DFT results

crystal, case, functional, remark, ¹⁷O QCC (C_Q) [MHz]
low-density non-crystalline InGaZnO4 (mass density 4.75 g/cm³), "O atom (bonded to 1 In and 2 Ga; 2.98 Å from the defect) at an O vacancy holding one H (charge +1; as H on metal; the missing O was bonded to 2 In and 1 Ga; nearest metals Ga at 1.9 Å, In at 2.4 Å, In at 2.9 Å, Zn at 3.3 Å and Zn at 4.0 Å)", HSE06 on r²SCAN geometries, such values missed their lab check; a learned potential made the glass, 4.93